Simulation summary

HSE06 gives the (11-20) facet of MgLaNi2Si2 (space group P-3m1, trigonal) (d_slab = 8.2 Å) (remark: doubtful: it includes the strain energy of another functional's geometry) a surface energy γ of 1.34 J m⁻².
GAM gives the (001) facet of Y2Sb (space group P4/nmm, tetragonal) (d_slab = 8.4 Å) (remark: doubtful: it includes the strain energy of another functional's geometry) a surface energy γ of 0.70 J m⁻².
GGA-PBEsol predicts that the (100) facet of Ca2Au2Zn (space group P4/mbm, tetragonal) (d_slab = 3.7 Å) has a surface energy γ of 0.86 J m⁻².
GGA-PBEsol predicts that the (110) surface of Ca2PtAu (space group P4/mmm) (9.9 Å film) has a surface energy γ of 0.77 J m⁻².